Calculations on Sc3Co2Zn9 (space group Immm, #71) with r²SCAN yield a formation enthalpy of -0.3 eV atom⁻¹. With r²SCAN, we obtain for MoNiPt6 (space group C2/m, #12) a formation enthalpy of -0.2 eV atom⁻¹.